DFT results

Task: estimate the r2SCAN meta-GGA result for neutral Cu on the Co site (Cu_Co) in CoCuAl6 (space group Pmmm) (32-atom supercell).
Answer: D(E) averaged from about 0.4 eV below to about 0.4 eV above EF 0.410 states/eV per atom

Task: estimate the vdW-DF3-opt2 result for Sn2Ag3AuIn2Bi2 (space group P3m1).
Answer: D(E) averaged from about 0.4 eV below to about 0.4 eV above EF 0.417 states/eV per atom

Q: What does DFT (PBEsol) give for Ga incorporated on the B sublattice (Ga_B) (site 1 of 3) in hP12-WB2 (space group P63/mmc) (doped with 3.12% gallium)?
A: The D(E) averaged from about 0.4 eV below to about 0.4 eV above EF is 0.273 states/eV per atom.

Task: estimate the DFT-LDA result for Sb incorporated on the Ge sublattice (Sb_Ge) in GeSi6C (space group Amm2) (1-in-4 replacement).
Answer: D(E) averaged from about 0.4 eV below to about 0.4 eV above EF 0.132 states/eV per atom

Task: estimate the HSE06 hybrid DFT result for a neutral Zn self-interstitial (Zn_i) in Ca3Au4Zn2In2 (space group P-3m1) (33-atom supercell).
Answer: D(E) averaged from about 0.4 eV below to about 0.4 eV above EF 0.361 states/eV per atom

Task: estimate the AM05 result for Nb6Mo5Ge (space group C2/m).
Answer: D(E) averaged from about 0.4 eV below to about 0.4 eV above EF 0.639 states/eV per atom

Q: What does DFT (PBEsol) give for In4Sn4Bi3Sb (space group P3m1)?
A: The D(E) averaged from about 0.4 eV below to about 0.4 eV above EF is 0.465 states/eV per atom and the enthalpy of mixing ΔH_mix from the P3m1 end members InSnSb and InSnBi is 2.051 meV atom⁻¹.

Task: estimate the HSE06 hybrid DFT result for Zn incorporated on the Ag sublattice (Zn_Ag) in Pt2AgB (space group P21/m) (1-in-8 replacement).
Answer: D(E) averaged from about 0.4 eV below to about 0.4 eV above EF 0.192 states/eV per atom

Q: What does DFT-LDA give for P incorporated on the Te sublattice (P_Te) in MoCu3Te4 (space group P-43m) (1-in-16 replacement)?
A: The D(E) averaged from about 0.4 eV below to about 0.4 eV above EF is 0.632 states/eV per atom.

Q: What does DFT (PBEsol) give for Pt incorporated on the Rh sublattice (Pt_Rh) in NbRh3 (space group Pm-3m) (doped with 16.7% platinum) (remark: doubtful: the average over energy may be far from the value at the Fermi level itself, and can even change the other way)?
A: The D(E) averaged from about 0.4 eV below to about 0.4 eV above EF is 0.589 states/eV per atom.

Task: estimate the r2SCAN meta-GGA result for ordered Hf0.5Ti0.5Zn (space group Fm-3m).
Answer: D(E) averaged from about 0.4 eV below to about 0.4 eV above EF 0.532 states/eV per atom

Task: estimate the DFT (PBEsol) result for Li incorporated on the Mg sublattice (Li_Mg) in ordered Cs0.5K1.5MgPb (space group Pm) (1-in-8 replacement).
Answer: D(E) averaged from about 0.4 eV below to about 0.4 eV above EF 0.600 states/eV per atom

Task: estimate the HSE06 hybrid DFT result for As incorporated on the Ge sublattice (As_Ge) in ordered RuGe0.25Si0.75 (space group P4/mmm) (1-in-4 replacement).
Answer: D(E) averaged from about 0.4 eV below to about 0.4 eV above EF 0.126 states/eV per atom

Q: What does OFR2 give for Hf5AlSn2 (space group C2/c)?
A: The D(E) averaged from about 0.4 eV below to about 0.4 eV above EF is 0.820 states/eV per atom.

Q: What does DFT (PBEsol) give for a neutral vacancy on the In sublattice (V_In) in LaRhIn (space group P31m) (27-atom supercell)?
A: The D(E) averaged from about 0.4 eV below to about 0.4 eV above EF is 0.728 states/eV per atom.

Q: What does DFT (PBEsol) give for Pd incorporated on the Co sublattice (Pd_Co) (site 4 of 7) in Co7NiCu4 (space group P3m1) (doped with 4.76% palladium)?
A: The D(E) averaged from about 0.4 eV below to about 0.4 eV above EF is 0.823 states/eV per atom, the near-EF spin polarization is -41.81 %, the total magnetic moment per cell is 32.27 μB and the largest atomic spin magnetic moment is 1.679 μB.